Simulation summary

GeCu2O4 in Fddd, orthorhombic, Pd substitutional on Cu (Pd_Cu), site fraction 1/8
functional: r²SCAN
unit cell dimension a: 7.861 Å
b: 7.871 Å
unit cell dimension c: 10.23 Å
mean distance between the dopant and its 4 nearest neighbours: 2.009 Å
relative change in volume per atom: 4.361 %